Computed values

Task: estimate the LAK on r²SCAN geometries result for an O atom (bonded to 1 In and 3 Zn; 2.82 Å from the defect) at interstitial H (charge +1; as a hydroxyl; nearest metals Zn at 2.4 Å, Zn at 2.4 Å, Zn at 2.4 Å, Ga at 2.4 Å and In at 2.7 Å) in low-density a-InGaZnO4 (ρ = 5.53 g/cm³) (remark: such values missed their lab check; a learned potential made the glass).
Answer: quadrupole coupling C_Q of ¹⁷O 3.42 MHz